DFT results

Ca3Zn2Sb4 [C2/m]
functional: r2SCAN+rVV10
energy of formation: -0.70 eV per atom

Zr4CoNiP2 [Pm]
functional: r2SCAN
energy of formation: -1.02 eV per atom

Y<sub>3</sub>RuGa<sub>3</sub>Sn<sub>2</sub> [P-62m, no. 189]
functional: r2SCAN
energy of formation: -0.70 eV per atom

Ba<sub>2</sub>PdPt<sub>3</sub>Sn<sub>4</sub> [P-4m2, no. 115]
functional: r2SCAN
energy of formation: -0.85 eV per atom

Au<sub>4</sub>Sb [Imma, no. 74]
functional: r2SCAN
energy of formation: 0.12 eV per atom

Eu<sub>2</sub>GeOsO<sub>8</sub> [C2, no. 5]
functional: r2SCAN
energy of formation: -2.22 eV per atom

Tl<sub>2</sub>MgNpS<sub>4</sub> [P2/m, no. 10]
functional: r2SCAN+rVV10
energy of formation: -1.28 eV per atom

Mn2Rh5InB2 [P4/mbm]
functional: r2SCAN
energy of formation: -0.51 eV per atom

Sr<sub>2</sub>BN<sub>2</sub>H [Pnma, no. 62]
functional: r2SCAN
energy of formation: -1.15 eV per atom

LaIr<sub>2</sub>Zn<sub>5</sub> [Immm, no. 71]
functional: r2SCAN
energy of formation: -0.39 eV per atom

CaMgZnGa [F-43m, no. 216]
functional: r2SCAN
energy of formation: -0.29 eV per atom

Ba<sub>2</sub>Pu<sub>3</sub>O<sub>8</sub> [C2/m, no. 12]
functional: r2SCAN
energy of formation: -3.30 eV per atom